DFT results

Formula	System	Theory	Remark	Result
CH adsorbed on the Si-terminated CoSi2(111) surface	-	rev-vdW-DF2	-	d_min(C–Si), adsorbate C to surface Si 1.78 Å; d_min(C–Co), adsorbate C to surface Co 2.03 Å; length of the C–H bond in the adsorbed state 1.09 Å
cyclo[CCCH2CCHCHCHCH]* on Si-terminated PtSi(011) (lattice axes b < a < c)	-	rev-vdW-DF2	-	d_min(C–Si), adsorbate C to surface Si 1.91 Å; d_min(C–Pt), adsorbate C to surface Pt 2.28 Å; longest carbon-carbon bond length in the adsorbate 1.53 Å
CHOH on Si-terminated h-MoSi2(10-11)	-	rev-vdW-DF2	-	d_min(C–Si), adsorbate C to surface Si 1.95 Å; length of the C–H bond in the adsorbed state 1.10 Å; length of the C–O bond in the adsorbed state 1.39 Å; length of the O–H bond in the adsorbed state 0.98 Å
ring-C6 adsorbed on Ru/Si-terminated CsCl-type RuSi(110)	ring-C6: a ring of bare carbon atoms	rev-vdW-DF2	the surface itself rearranges	d_min(C–Si), adsorbate C to surface Si 1.88 Å; d_min(C–Ru), adsorbate C to surface Ru 2.09 Å; longest carbon-carbon bond length in the adsorbate 1.47 Å